The (101) surface plane of Ag₂Cu₇ in I4/mmm, #139 (10.9-Å-thick slab) was studied in HSE06, where its calculated Eg equals 0.00 eV.